ordered Zr₀.₅Ti₀.₅Si₂(010) (P1̄), d_slab = 5.0 Å; r2SCAN meta-GGA; WF 4.1 eV
ZrMnPt2 (I4/mmm), (100) surface, 10.0 Å film; r2SCAN meta-GGA; WF 4.2 eV
Y3Ru2Ni (P4/mmm), (101) surface, 9.6 Å film; r2SCAN+rVV10; WF 3.2 eV
TiBi₂(101) (I4/mcm), d_slab = 8.9 Å; r2SCAN+rVV10; WF 4.1 eV
IrRhAl4 (C2/m), (010) surface, 5.4 Å film; r2SCAN meta-GGA; WF 4.8 eV
ordered MgHf₀.₅Zr₁.₅N₃(010) (C2/m), d_slab = 4.8 Å; DFT (PBEsol); WF 2.8 eV
Ti₄AuInC₂(112̄0) (P6̄m2), d_slab = 7.7 Å; HSE06 hybrid DFT; WF 3.4 eV
FeCo₅Pd₂(112̄0) (P3m1), d_slab = 3.8 Å; r2SCAN meta-GGA; WF 4.5 eV
ordered Sr₀.₅Ca₀.₅Ga(010) (Amm2), d_slab = 8.2 Å; DFT (PBEsol); WF 2.8 eV
TiFe₂In(110) (P4/mmm), d_slab = 4.2 Å; BEEF-vdW (remark: doubtful); WF 4.4 eV
Nb₃IrPt₂(110) (P4/mmm), d_slab = 4.0 Å; vdW-DF-C09; WF 4.1 eV
ZrTaSi(001) (I4/mmm), d_slab = 14.6 Å; DFT (PBEsol); WF 3.2 eV
marcasite FeS₂(100), d_slab = 8.8 Å; r2SCAN meta-GGA (remark: doubtful); WF 4.7 eV
Sc₂PdAu(110) (P4/mmm), d_slab = 4.7 Å; r2SCAN meta-GGA; WF 3.5 eV
Ba2Cu4Zn5 (C2/m), (001) surface, 12.4 Å film; BLYP; WF 1.9 eV
Sc₂GeSe(101̄0) (R3̄m), d_slab = 4.4 Å; DFT-LDA; WF 3.9 eV